Calculated properties

potassium lutetium sulfide (KLuS₂) [P6₃/mmc, #194] | r²SCAN+rVV10 | electron mass (in the ab plane): 0.49 m_e | electron mass (along c): 0.68 m_e
SrRhCu2Ga4 [R-3m] | r²SCAN | colour CIELAB (L*): 78 | colour CIELAB (a*): 5 | colour CIELAB (b*): 14 | colour CIELAB (C*): 15
EuCuO2 [R-3m] | r²SCAN+U | nearest neighbours (Cu–O): 1.81 Å | nearest neighbours (Eu–O): 2.34 Å
Mg8CuZn2 [C2/m] | r²SCAN | electrons per atom (filled shells, Cu 3d): 9.9 | band centre from the Fermi level (filled shells, Cu 3d): -3.28 eV | electrons per atom (filled shells, Zn 3d): 10 | band centre from the Fermi level (filled shells, Zn 3d): -7.60 eV